DFT results

compound & symmetry & system & functional & remark & result \\
\hline
Yb-doped wurtzite AlN with Yb on 16.7% of cation sites & - & stress-free, one quasi-random Al40Yb8N48 cell & HSE06 & - & ε$_⊥$^S (static, E ⊥ c) 8.60; ε$_{33}$^S (static) 10.85 \\
a-HfAl$_2$O$_5$ & - & reaction Al-O + H2O → Al-OH + H-O of one molecule with one Al-O bond, at one 1.73 Å bond picked for a low transition state and for a low product, with the attacked Al bonded to 4 O, and the leaving O to 3 Al at angles of 116° and 125° to the bond, with the molecule beside it, before it reacts & r2SCAN+rVV10 & a learned potential made the glass & partial charge of the attacked aluminum from Bader analysis 2.50 e; QTAIM charge of the leaving O atom -1.65 e; q$_{Bader}$(O of the molecule) -1.42 e; Bader charge on the transferred H atom 0.64 e \\
an O vacancy near the interface of La-doped HfO2/SiO2 on Si(001) & - & 4.8 Å into the amorphous HfO2 from interface 2, the first interface of SiO2 with HfO2, total charge +1, reaction: H in the O vacancy → the vacancy + H on a nearby anion & r2SCAN & one path at one site in one model; the products have a lower arrangement; not checked against measurements & reverse activation energy 0.51 eV; E$_{FS}$ − E$_{IS}$ 2.19 eV \\
cleavage of boron from surface-bound BBB, with B2 and B both staying adsorbed, on TaSi$_2$(10-12) terminated by silicon & - & - & harmonic transition-state theory on rev-vdW-DF2 & this method missed its lab check on barriers; the surface itself rearranges; the saddle has no imaginary mode on a rigid slab & log10 k$_f$(200 °C) in s⁻¹ 8.7; log10 k$_f$(300 °C) in s⁻¹ 9.4; log10 k$_f$(400 °C) in s⁻¹ 9.9 \\
Pt$_3$Ti & Pm-3m & (111) SESF, with a shift of 1/3[-1-12] on each of two neighbouring planes & PBEsol on r2SCAN geometries & the same calculation in r2SCAN missed its lab check & fault energy per unit area -76.3 mJ/m² \\
t-Hf$_{0.5}$Zr$_{0.5}$O$_2$ (space group P42/nmc) co-doped with 6.25% Y and 6.25% Sc on cation sites plus 3.12% compensating V_O per O site & - & stress-free, one quasi-random Hf14Zr14Y2Sc2O62 cell & PBEsol & the same calculation in r2SCAN+rVV10 missed its lab check; the polar phase is strongly distorted & energy referenced to the polar Pca21 structure -3.8 meV per formula unit \\
adsorbed Co(CH$_3$CH(CH$_2$)NC(CH$_3$)NCH(CH$_3$)CH$_3$) fragment on the mixed Co–Si-terminated (100) facet of CoSi & - & - & rev-vdW-DF2 & this method missed its lab check & reaction energy to form it from solid cobalt and gaseous CH$_4$, NH$_3$ and H$_2$ 5.68 eV \\
H-covered Si(111) at 1.3 H atoms/nm², starting from the clean (2×2) reconstruction with adatoms and rest atoms & - & reaction H(g) → H(surface), 1.53 nm² cell & rev-vdW-DF2//r2SCAN+rVV10 & r2SCAN+rVV10 missed its lab check on metals & average ΔE of reaction over the coverage range from zero to the present coverage -3.19 eV \\
amorphous In-Zn oxide (In:Zn = 1:5) & - & O atom (bonded to 1 In and 3 Zn; 2.82 Å from the defect) at interstitial H (charge -1; as H on metal; nearest metals Zn at 1.7 Å, Zn at 1.7 Å, In at 2.7 Å, In at 3.0 Å and Zn at 3.0 Å) & HSE06 on r2SCAN geometries & such values missed their lab check; a learned potential made the glass; usually not the lowest form at this charge & electric quadrupole coupling constant C_Q of the O-17 nucleus -2.29 MHz \\
adsorbed layer of Nb atoms on Si-terminated NbSi$_2$(10-12) & - & 1.53 nm² cell & r2SCAN+rVV10//rev-vdW-DF2 & not checked against measurements; the surface itself rearranges; at best metastable in rev-vdW-DF2; lies above a mixture of thinner and denser layers in rev-vdW-DF2; may be far too high, as forms that rebuild the surface were set aside & E$_f$ per adsorbate at 11.7 nm⁻² (average, referenced to bulk Nb) 0.29 eV \\
2H-AlN & - & carbon interstitial ($\mathrm{C_{i}}$), charge +2, atom: N with 1 C at 1.19 Å and 3 Al at 2.09 Å, 1.2 Å from the defect & HSE06 ΔSCF on r2SCAN geometries & such values missed their lab check & N 1s XPS chemical shift relative to the defect-free host 4.82 eV \\
CH$_3$CH* dissociation to CH$_2$CH* + H* on the Al$_3$Sc(111) surface exposing both Al and Sc & - & - & rev-vdW-DF2 & - & transition-state C–H bond length for the bond being broken 1.71 Å; magnitude of the TS imaginary frequency with the slab atoms held fixed 953 cm⁻¹; net Bader charge of the adsorbate at the transition state -1.73 e; ZPE difference between transition state and initial state -0.19 eV \\
gas-phase dissociation MoCl5(NHMe)⁺ → MoCl5 + NHMe⁺ (rearranged) & - & - & ωB97M-V//ωB97X-D3(BJ) & not checked against measurements; far from the other functionals; the ion is at best metastable & E$_{diss}$ at 0 K -1.82 eV \\
rutile TiO2 with 1 Al for Ti and 1 interstitial H in 8 formula units & - & lowest arrangement found, (001) film at 0% biaxial strain, space group P1 & r2SCAN+rVV10 & not checked against measurements & O contribution to the valence band maximum 0.97; normalised weight w_Ti at the conduction band edge 0.94; normalised weight w_O at the conduction band edge 0.06 \\
clean (110) facet of W & - & reaction Hf(NMe2)4 → C8H23HfN4* + H* (by C-H scission; Hf(NMe2)4 = tetrakis(dimethylamido)hafnium) at a full inhibitor layer of bis(dimethylamino)dimethylsilane (bound by SiMe2(NMe2)2 → SiC4H12N* + C2H6N*; 1.3 per nm²), less one molecule per cell,, 1.48 nm² cell, gas at 10 Pa & transition-state theory on optB88-vdW//r2SCAN+rVV10 & not checked against measurements; with estimated vibrations & log10 of the site-normalised net rate (s⁻¹) at 150 °C, parallel reactions not considered 4.1; log10 of the site-normalised net rate (s⁻¹) at 250 °C, parallel reactions not considered 4.1; log10 of the site-normalised net rate (s⁻¹) at 350 °C, parallel reactions not considered 4.0 \\
H$_2$O$_2$ at bare θ-TaN(0001) with Ta termination & - & coverage 1.12 per nm², reacted: split into 2 × OH (on Ta), 1 O-O bond opened & rev-vdW-DF2 & the same calculation in r2SCAN+rVV10 missed its lab check; the surface is metastable, as it has a lower form & reactive adsorption energy from the gas (negative if exothermic) -8.29 eV \\
B-Ta$_2$O$_5$ & - & lithium substitutional on tantalum (LiTa) & r2SCAN & this charge state isn't settled & closest lithium–oxygen distance, charge state -1 1.95 Å; distance of the Li atom from the lattice site, charge -1 0.38 Å; closest lithium–oxygen distance, charge state -4 1.92 Å; distance of the Li atom from the lattice site, charge -4 0.06 Å \\
gas-phase reaction Al(iPr-fmd)3 → Al(iPr-fmd)2 + iPr-fmd & - & iPr-fmd: N,N'-diisopropylformamidinato & PBE0-D3(BJ) & not checked against measurements & DH_298 (bond dissociation enthalpy) 454.8 kJ mol⁻¹; entropy change of the reaction at 298 K and 1 bar 260 J/(mol K) \\
Sc-doped wurtzite AlN with Sc on 4.17% of cation sites & - & stress-free, one quasi-random Al46Sc2N48 cell, single domain & PBEsol & - & piezoelectric coefficient e$_{33}$ 1.68 C/m²; piezoelectric coefficient e$_{31}$ -0.66 C/m²; piezoelectric coefficient e$_{15}$ -0.34 C/m²; substrate-clamped piezoelectric coefficient (e$_{31}$,f) -1.23 C/m² \\
amorphous SiO$_2$ surface with an OH density of 4.1 nm⁻² & - & H2 adsorbed on a full inhibitor layer of methanesulfonic acid (bound by MeSO3H + OH* → CH3SO3* + H2O; 3.4 per nm²), 1.45 nm² cell & r2SCAN+rVV10 & this method missed its lab check on layers' densities and losses; one patch of a glass that a learned potential made; the slab has a lower form & molecular adsorption energy, E(surface + molecule) − E(surface) − E(molecule) -0.10 eV \\
amorphous Al$_2$O$_3$ surface with an OH density of 7.2 nm⁻² & - & reaction O-H* + Hf(MeCp)2Me(OMe) → O-Hf(MeCp)2Me* + MeOH (Hf(MeCp)2Me(OMe) = methoxo(methyl)bis(methylcyclopentadienyl)hafnium), 2.22 nm² cell, gas at 10 Pa & transition-state theory on rev-vdW-DF2//r2SCAN+rVV10 & this method missed its lab check on sticking probabilities; a lower path may exist; includes a rearrangement of the surface; one patch of a glass that a learned potential made; the slab has a lower form; with estimated vibrations & log10(k/s⁻¹) from the adsorbed state at 250 °C 8.3 \\
gas-phase dissociation InMeI2⁻ → InI2 + CH3⁻ & - & - & ωB97M-V//ωB97X-D3(BJ) & not checked against measurements & E$_{diss}$ at 0 K 4.25 eV \\
2L MoSe$_2$ (R-type, midpoint of the AbA BcB → AbA CaC path) & - & under a vertical pressure of 1 GPa, sites lettered from the bottom, anions in capitals & LDA & not checked against measurements & relative enthalpy ΔH with respect to AbA BcB stacking 28.43 meV per unit cell; interlayer gap Δz between the interfacial atomic planes 3.062 Å \\
a-InGaZnO$_4$ (cooling rate 270 K/ps) & - & O atom (bonded to 2 In and 2 Ga; 2.80 Å from the defect) at interstitial H (charge -1; as a hydroxyl; nearest metals Ga at 2.3 Å, Ga at 2.6 Å, In at 2.9 Å, Ga at 2.9 Å and Zn at 3.0 Å) & HSE06 on r2SCAN geometries & such values missed their lab check; a learned potential made the glass; metals trap two of the electrons, and in HSE06 such forms are almost never as stable as charge +1; includes a lasting rearrangement of the glass & electric quadrupole coupling constant C_Q of the O-17 nucleus 2.02 MHz \\
the reaction Ti(CH3)2(Cp)* → Ti(CH3)(Cp)* + CH3* on Si-terminated C49-TiSi2(021) (axes a < c < b) & - & - & RPBE//rev-vdW-DF2 & this method puts whole depositions too far uphill & ΔE$_r$ (each adsorbed species calculated separately) -1.14 eV \\
gas-phase reaction Cu(acac)2 → Cu(acac) + acac & - & acac: acetylacetonate & rev-vdW-DF2//PBE0-D3(BJ) & not checked against measurements & reaction enthalpy at 298 K 288.9 kJ mol⁻¹ \\
a-In–Ga–Zn–O with cation ratio In:Ga:Zn = 1:3:2 & - & Ga atom (neighbours O at 1.83, 1.85, 1.86 and 1.90 Å; nearest metal Zn at 2.90 Å; 4.49 Å from the defect) at an O vacancy (charge +1; the missing O was bonded to 2 In, 1 Ga and 1 Zn; nearest metals In at 2.1 Å, Zn at 2.2 Å, In at 2.4 Å, Ga at 3.0 Å and Zn at 3.1 Å) & HSE06 on r2SCAN geometries & a learned potential made the glass; this form is never the stable one in HSE06 & s-orbital spin population in the atom's PAW sphere 0.005 electrons; p-projected spin density integrated over the atomic PAW sphere 0.004 electrons; spin-up minus spin-down d occupation in the atom's PAW sphere 0.001 electrons \\
atomic P on the stepped Mo(321) surface & - & 1.8 P atoms/nm², most stable site & rev-vdW-DF2 & - & lowest of the three P normal-mode frequencies in a rigid host 149 cm⁻¹; frequency ν of the second stiffest of the three localized P modes with the host held fixed 251 cm⁻¹; largest of the three phosphorus vibration frequencies in the rigid-lattice approximation 290 cm⁻¹ \\
wurtzite-type GaN with magnesium substituted on 16.7% and silicon on 16.7% of the cation sites & - & (0001) film at -2% biaxial strain, one quasi-random Ga32Mg8Si8N48 cell & r2SCAN+rVV10 & not checked against measurements & thickness-extensional coupling factor squared, k_t² 1.1 % \\
diamond-cubic Ge & - & nickel interstitial ($\mathrm{Ni_{i}}$), neutral & r2SCAN & rough, as an atom is too loosely held to be harmonic & on-site IFC of Ni (softest axis) 0.9 eV/Å²; middle eigenvalue of the on-site force-constant matrix of Ni 4.7 eV/Å²; Ni self-force constant along the stiffest principal axis 4.7 eV/Å² \\
zircon-type HfSiO$_4$ & - & hydrogen–nitrogen defect pair ($\mathrm{H_{i}}$–$\mathrm{N_{O}}$), charge -1, spin 1/2, about C1 symmetry, nucleus: O with 1 Si at 1.61 Å and 2 Hf at 2.18 Å, 2.18 Å from the atom with the most spin & DD-PBE0 on HSE06 geometries & this charge is never the stable one & ¹⁷O isotropic hyperfine coupling constant 7.51 MHz; anisotropic ¹⁷O hyperfine coupling constant b (A∥ = a + 2b) -1.49 MHz; net unpaired spin inside the atomic Voronoi polyhedron 0.044 electrons \\
3C-SiC & F-43m & vacancy–oxygen defect pair (VSi–OC), 3C polytype, charge +1, spin 3/2, about C3v symmetry, nucleus: Si with 4 C at 1.88 to 1.89 Å, 4.61 Å from the atom with the most spin, mean of 6 alike & DD-PBE0 on HSE06 geometries & a state with opposed spins is lower; not HSE06's ground state & net unpaired spin inside the atomic Voronoi polyhedron 0.007 electrons \\